First-principles data

formula	symmetry	system	functional	remark	surface energy [J m⁻²]
Ag<sub>3</sub>InI<sub>6</sub> (11-1) surface	C2, no. 5	-	r2SCAN+rVV10	perhaps lowered by a distortion	0.24
MgZnB<sub>2</sub>O<sub>5</sub> (10-2) surface	P-1, no. 2	-	r2SCAN	-	0.50
ZrOS (221) surface	P2<sub>1</sub>3, no. 198	-	r2SCAN	-	0.95
ordered Mg<sub>0.8</sub>Zn<sub>0.2</sub>Se (010) surface	Cmc2<sub>1</sub>, no. 36	-	r2SCAN	-	0.47
Ag<sub>3</sub>Sn<sub>2</sub>Ge<sub>3</sub>P<sub>6</sub> (100) surface	I-43m, no. 217	-	r2SCAN	-	0.85
ZrNiGe2	P4/nmm	(101) surface	r2SCAN	-	1.60
AgIn<sub>2</sub>I<sub>3</sub> (101) surface	Pnma, no. 62	-	r2SCAN+rVV10	-	0.21
Zr<sub>6</sub>Sn<sub>2</sub>O (101) surface	P4/mnc, no. 128	-	r2SCAN	-	1.36
SrMg<sub>2</sub>Sb<sub>2</sub> (0001) surface	P-3m1, no. 164	-	r2SCAN+rVV10	-	0.66
RbBi<sub>4</sub>Se<sub>7</sub> (100) surface	C2/m, no. 12	-	r2SCAN	may be polar	0.33
TaNi (010) surface	Cmcm, no. 63	spin polarization neglected	r2SCAN	-	2.36
CaPd4Sb2	P42/mnm	(100) surface	r2SCAN	-	0.97
Ag2HfBr6	R-3	(10-14) surface	r2SCAN+D4	-	0.15
ZnMnO<sub>3</sub> (11-26) surface	R3c, no. 161	-	r2SCAN	may be polar	1.56
RbAlTi3O8	Cm	(20-1) surface	r2SCAN	may be polar	1.31
Fe<sub>3</sub>Ni<sub>3</sub>Pt<sub>2</sub> (100) surface	Pmmm, no. 47	-	r2SCAN	-	2.44
Ca<sub>23</sub>CuHf<sub>4</sub>O<sub>32</sub> (110) surface	Cm, no. 8	-	r2SCAN	-	0.82
Zr6CN2	P42/mnm	(111) surface	r2SCAN	-	2.28
Er<sub>3</sub>CuGe<sub>3</sub> (001) surface	C2/m, no. 12	-	r2SCAN	-	1.18
Sr<sub>2</sub>GeS<sub>4</sub> (100) surface	Ama2, no. 40	-	r2SCAN	-	0.50
Hf15NbC8N8	P1	(10-1) surface	r2SCAN	-	2.64
SrCa<sub>7</sub>Zn<sub>8</sub>O<sub>16</sub> (11-2) surface	Cm, no. 8	-	r2SCAN	-	1.15
pyrite-type PtSb2	Pa-3	(111) surface	r2SCAN	-	1.11
Sb<sub>2</sub>OSe<sub>2</sub> (111) surface	P4/nmm, no. 129	-	r2SCAN+D4	perhaps lowered by a distortion	0.27